Simulation summary

Task: estimate the HSE06 hybrid DFT result for Ca1 Ge1 Pd2 Si1 (space group P4/nmm).
Answer: electronic density of states near the Fermi level (within about 0.2 eV) 0.365 states/eV per atom

Q: What does r2SCAN meta-GGA give for Al1 Au2 Ba1 Ga1 (space group Pmm2) (shear strain of +1.2% between the [010] and [001] directions)?
A: The electronic density of states near the Fermi level (within about 0.2 eV) is 0.558 states/eV per atom, the E(ε) − E(0) is 0.291 meV atom⁻¹ and the σ$_{shear}$ is 0.321 GPa.

Task: estimate the HSE03 result for MnFe3Co2Pt4 (space group Pmm2) (on the lattice of MnFe3Co2Ni4).
Answer: electronic density of states near the Fermi level (within about 0.2 eV) 0.375 states/eV per atom, near-E$_F$ spin polarization -39.78 % and maximum local spin moment 3.590 μB

Task: estimate the DFT-LDA result for As3 Nb1 Sc2 (space group I4/mmm).
Answer: electronic density of states near the Fermi level (within about 0.2 eV) 0.582 states/eV per atom

Task: estimate the DFT (PBEsol) result for Si1 W7 (space group Fmmm) (remark: doubtful: it relaxed to a cell whose proportions differ from the given one's by over 8%).
Answer: electronic density of states near the Fermi level (within about 0.2 eV) 0.452 states/eV per atom

Task: estimate the optB86b-vdW result for Al2 Co1 Pt2 (space group I4/mmm).
Answer: electronic density of states near the Fermi level (within about 0.2 eV) 0.895 states/eV per atom, near-E$_F$ spin polarization -70.10 % and maximum local spin moment 1.590 μB

Task: estimate the r2SCAN meta-GGA result for Ru1 Sc6 Se2 (space group P$\bar{6}$2m) (at 6 gigapascals).
Answer: electronic density of states near the Fermi level (within about 0.2 eV) 0.868 states/eV per atom

Task: estimate the LAK result for Ga2 Hf2 Nb1 (space group P4/mbm).
Answer: electronic density of states near the Fermi level (within about 0.2 eV) 0.756 states/eV per atom